Ta3S4 (P63/m)
functional: r²SCAN
formation energy from the elements: -1.14 eV per atom

A15 Ta3Au, substitutional yttrium impurity at the tantalum site, on 1 of 24 sublattice sites
functional: PBEsol
density of states N(E) averaged over approximately EF ± 0.4 eV: 1.043 states/eV per atom

Ru5 Ta1 (P-62m, no. 189), (10-10) face, film thickness 8.2 Å
functional: PBEsol
surface energy σ: 3.36 J m-2

Sc4In2AlN7 (C2/m), neutral N vacancy (next to 2 Al, 2 In and 2 Sc), 42-atom cell, from the pure elements
functional: r²SCAN
defect formation energy: 2.85 eV

Bi1 La1 Te1 Y1 (R3m, no. 160), (11-20) face, film thickness 9.0 Å
functional: r²SCAN
workfunction: 3.21 eV

Th2S2SeH2 (R-3m), sheet, 1 layer
functional: PET-OMat-S+D3(BJ) (machine-learned potential)
cleaving energy: 0.36 J m-2

Cu2 Mg1 Si2 Sr1 (P-3m1, no. 164), neutral hydrogen at an interstitial site, pure-element reservoirs, 24-atom supercell
functional: r²SCAN
defect formation energy: -0.32 eV

In2 Pt3 (P63/mmc, no. 194), substitutional gallium impurity at the indium site (site 2 of 3), on 1 of 16 sublattice sites
functional: SevenNet-l3i5 (machine-learned potential)
energy of substitution: -0.23 eV

Ge (germanium) (P-3m1, no. 164), palladium substitutional, on 1 of 36 sublattice sites
functional: PBEsol
remark: doubtful
energy of substitution: 0.39 eV

HfZrCu6 (R-3)
functional: vdW-DF3-opt2
density of states N(E) averaged over approximately EF ± 0.2 eV: 0.665 states/eV per atom

BaCaZn (C2/m), (110) surface, 8.5 Å film
functional: WC
density of states N(E) averaged over approximately EF ± 0.2 eV: 1.088 states/eV per atom

Yb2Ni4AsP3 (Amm2)
functional: MACE-MPA-0 (machine-learned potential)
polycrystalline shear wave velocity: 2.631 km/s
Debye temperature from elastic constants: 357.5 K

D019 MoIr3, substitutional platinum impurity at the iridium site, on 1 of 18 sublattice sites
functional: r2SCAN+SOC
density of states N(E) averaged over approximately EF ± 0.4 eV: 0.661 states/eV per atom

VMo4 (C2/m)
functional: r²SCAN
cell length a: 12.83 Å
unit-cell parameter b: 4.400 Å
unit-cell parameter c: 2.708 Å
ρ: 9.536 g/cc
mean NN distance: 2.666 Å
conventional unit-cell parameter β: 98.03 °

Ir2 Mg1 Y3 (P4/mmm, no. 123)
functional: PET-MAD-S 1.6 (machine-learned potential)
lowest zone-center optical phonon frequency (negative if imaginary): 59.74 cm⁻¹

Al4 Ni1 Pt1 Ru2 (P4/mmm, no. 123), (110) face, film thickness 6.4 Å
functional: r²SCAN
density of states N(E) averaged over approximately EF ± 0.2 eV: 0.407 states/eV per atom

As1 Cu1 Mg1 (P3m1, no. 156)
functional: MACE-MPA-0 (machine-learned potential)
C11: 120.2 GPa
C12: 61.38 GPa
C13: 32.04 GPa
C33: 89.63 GPa
C44: -11.55 GPa

tetragonal caesium superoxide, (001) face, film thickness 14.3 Å
functional: r²SCAN
mean NN distance: 1.867 Å
extent of the slab's atomic coordinates along the surface normal: 12.11 Å
min. internuclear distance: 1.344 Å

Pd1 Te2 Zr6 (P-62m, no. 189)
functional: PET-MAD-S 1.6 (machine-learned potential)
atomic volume: 21.8 Å^3/atom

Br3 Cd3 Sb1 (Pm, no. 6), substitutional lithium impurity at the cadmium site (site 1 of 3), on 1 of 12 sublattice sites
functional: WC
remark: doubtful: it includes the strain energy of another functional's geometry
energy of substitution: -1.30 eV

La3CuO6 (Cmc21), neutral O vacancy (site 4 of 4), 40-atom cell
functional: PBEsol
cell spin magnetic moment: 6 Bohr magnetons
largest single-site spin moment (m_max): 0.770 Bohr magnetons

Ag2 Be1 Se1 Si1 Te3 (P1, no. 1)
functional: HSE06
formation energy from the elements: -0.32 eV per atom

Mg1 Ti1 (P4/nmm, no. 129), substitutional tin impurity at the magnesium site, on 1 of 18 sublattice sites
functional: PBEsol
density of states N(E) averaged over approximately EF ± 0.4 eV: 0.724 states/eV per atom

Ga2 N1 Sc6 (Fm-3m, no. 225), (111) face, film thickness 10.0 Å
functional: PBEsol
remark: doubtful: the smearing may have much effect on the result
workfunction: 3.82 eV